First-principles data

Compound, Symmetry, System, Theory, Remark, Calculated band-gap energy [eV]
MgCu2O4, No. 88, P = 6 GPa, DFT-PBE, doubtful, 0.70